Simulation summary

r²SCAN run on RhCoFe2 (P4/mmm, #123) finished: μ_Fe = 3.26 μ_B, μ_Co = 1.99 μ_B, μ_Rh = 1.01 μ_B